Simulation summary

formula  space group  method  theoretical density [g/cm3]  energy above the convex hull of competing phases [meV per atom]  cohesive energy (E_coh) [eV atom⁻¹]  DOS at the Fermi level [per eV per atom]
La2CuGa  Amm2, No. 38  r2SCAN  6.51  34  4.05  0.49